When a complex of magnesium incorporated on the aluminum sublattice and hydrogen at an interstitial site in corundum (alumina) (charge -1, spin 1/2, about C3 symmetry, nucleus: Al with 6 O at 1.86 to 1.98 Å, 3.66 Å from the atom with the most spin, mean of 3 alike) is calculated with DD-PBE0 on HSE06 geometries (remark: this charge is never the stable one), the ²⁷Al C$_Q$ is 2.10 MHz and the atomic spin population (Voronoi partitioning) is 0.002 electrons. When a vacancy of Al in wurtzite AlN (P63mc) (charge -1, spin 1, about Cs symmetry, nucleus: Al with 4 N at 1.87 to 1.90 Å, 1.87 Å from the atom with the most spin) is calculated with r2SCAN on HSE06 geometries, the ²⁷Al C$_Q$ is 3.78 MHz and the atomic spin population (Voronoi partitioning) is -0.002 electrons.